Calculated properties

We ran SCAN+rVV10 on a sheet of MgPSe3 and found that its ionisation energy is 6.26 eV.
We ran DFT (r2SCAN) on Ti4NiPt3Ge4 (#215) and found that its calculated energy gap is 0.81 eV.
When a neutral zinc vacancy (V_Zn) (site 1 of 2) in BeCd3Zn2Te6 (#1) (24-atom cell) is calculated with hybrid DFT (HSE06), the calculated widest band gap in the vicinity of the Fermi level is 1.854 eV and the calculated occupied-unoccupied gap is 0.000 eV.
We ran DFT (r2SCAN) on a cadmium dopant on a manganese site (Cd_Mn) in V3CrMn (#15) (1 in 6) and found that its substitution energy E_sub is 2.33 eV.
We ran hybrid DFT (HSE06) on a lead dopant on a silicon site (Pb_Si) (site 3 of 4) in SnSi7Ge8 (#115) (1 in 14) and found that its calculated widest band gap in the vicinity of the Fermi level is 0.673 eV and its calculated occupied-unoccupied gap is 0.673 eV.
We ran r2SCAN-L on an aluminum dopant on a cadmium site (Al_Cd) in Ca5Cu2Cd (#69) (1 in 4) (remark: doubtful: it includes the strain energy of another functional's geometry) and found that its substitution energy E_sub is 0.16 eV.
When a neutral manganese vacancy (V_Mn) in TaMn2S6 (#12) (27-atom cell) is calculated with r2SCAN+rVV10, the average nearest-neighbor outward relaxation at the defect site is 0.026 Å and the max. displacement of host atoms is 0.298 Å.
When the (100) surface of SrCaNb2O6 (#121) (8.4 Å film) is calculated with r2SCAN+rVV10, the specific surface energy is 1.58 J m-2.
We ran MACE-MPA-0 (machine-learned potential) on a neutral Ru vacancy in TaRuCoZn (F-43m) (32-atom cell, from the pure elements) and found that its E_f is 1.47 eV.
When Mg7InSn2 (I4/mmm) is calculated with r2SCAN+SOC, the average DOS within approximately ±0.4 eV of the Fermi level is 0.225 states/eV per atom.
When a germanium dopant on a nitrogen site (Ge_N) (4-fold site) in LaTaN2O (#11) (1 in 12) is calculated with HISS, the calculated widest band gap in the vicinity of the Fermi level is 1.364 eV, the calculated occupied-unoccupied gap is 1.364 eV, the net spin magnetization integrated over the cell is 1 μ_B and the maximum site-projected spin moment is 0.301 μ_B. As measured, undoped LaTaN2O (perovskite) has an optical gap of 2.0 eV (powder, 298 K, diffuse reflectance onset).
When Zr6Al2InN3 (#63) is calculated with DFT (r2SCAN), the E_form is -1.23 eV per atom.